B19 TiPd (space group Pmma), Hf substituting for Ti, 1 in 16 by DFT (r2SCAN) → substitutional energy -0.1 eV
stannite-type Cu2ZnGeSe4, P_Se, 1/16 substitution by DFT-PBEsol → substitutional energy 0.6 eV